Q: What does rev-vdW-DF2 give for HfZrCu2Ga2 [P-3m1] (remark: doubtful: it includes the strain energy of another functional's geometry)?
A: The total energy minus that of the P-6m2 configuration in which 50% of pairs are unlike is -2.979 meV atom⁻¹.